First-principles data

α-cristobalite SiO2(101) with a surface OCH3 density of 4.9 nm⁻², MoOCl4 adsorbed, supercell area of 1.63 nm² by HSE06-D3(BJ)//r2SCAN+rVV10 (remark: not checked against measurements) => E_ads of the molecule (negative = bound) -0.75 eV
a-TiO2 at 4.1 OH nm⁻² with surface-bound O-MoO2(acac)* from the MoO2(acac)2 + O-H* ligand-exchange step with Hacac elimination, H2 adsorbed, supercell area of 1.46 nm² by ωB97M-V//r2SCAN+rVV10 (remark: not checked against measurements; one patch of a glass that a learned potential made; the precursor's own reaction is doubtful) => E_ads of the molecule (negative = bound) -0.14 eV
clean W(110), MoCl5 adsorbed on a full inhibitor layer of imidazole (bound by imidazole → C3H3N2* + ½ H2; 6.1 per nm²), less one molecule per cell,, supercell area of 1.48 nm² by r2SCAN+rVV10 (remark: not checked against measurements; the adsorbed precursor is ionized, so this holds only at about one per cell; the inhibitors move aside, over an unknown barrier) => E_ads of the molecule (negative = bound) -4.12 eV
clean Cu(100), bis(ethylcyclopentadienyl)ruthenium adsorbed on a full inhibitor layer of (dimethylamino)trimethylsilane (bound by SiMe3(NMe2) → SiC5H14N* + ½ H2; 2.0 per nm²), less one molecule per cell,, supercell area of 1.01 nm² by optB88-vdW//r2SCAN+rVV10 (remark: not checked against measurements; crowded by its periodic images) => E_ads of the molecule (negative = bound) -1.19 eV
chlorinated (-111) surface of monoclinic HfO2 with terminal and bridging Cl coverages of 2.3 and 6.9 nm⁻², respectively, RuO4 adsorbed, supercell area of 1.31 nm² by optB88-vdW//r2SCAN+rVV10 (remark: not checked against measurements; includes the strain of a crowded layer) => E_ads of the molecule (negative = bound) -0.39 eV
TiN(111) + 1 ML O (next-layer N sites) + 1/3 ML H (on O), tetrakis(dimethylamido)hafnium adsorbed on a full inhibitor layer of 3-hexyne (bound by hexyne + H* → C6H11*; 3.1 per nm²), supercell area of 1.62 nm² by rev-vdW-DF2//r2SCAN+rVV10 (remark: not checked against measurements) => E_ads of the molecule (negative = bound) -0.60 eV
bare cubic TaN(100), distorted, pyridine adsorbed, supercell area of 1.54 nm² by r2SCAN+rVV10 (remark: not checked against measurements; a structure isn't fully relaxed; the ideal slab's distortion is peculiar to this cell) => E_ads of the molecule (negative = bound) -2.55 eV
clean Ru(10-10), bis(ethylcyclopentadienyl)ruthenium adsorbed on a full inhibitor layer of (dimethylamino)trimethylsilane (bound by SiMe3(NMe2) → SiC5H14N* + ½ H2; 2.2 per nm²), supercell area of 0.92 nm² by rev-vdW-DF2//r2SCAN+rVV10 (remark: not checked against measurements; its electronic state is in doubt; r2SCAN+rVV10's magnetism here may be an artefact) => E_ads of the molecule (negative = bound) -0.97 eV